Computed values

[r²SCAN+rVV10] O/Cu(110) with 16.7 O atoms nm⁻² adsorbed on the originally clean surface, A = 0.72 nm² per surface cell (remark: a rebuilt layer, which a real surface needn't reach; from a provisional projection; r2SCAN+rVV10's magnetism here may be an artefact): avg. ICOHP(Cu–Cu) of intact backbonds before modification (lifted surface Cu bound to 2 added O) = -0.92 eV, ICOHP_avg of the unbroken back bonds to Cu following modification (raised surface Cu bearing 2 added O) = -0.39 eV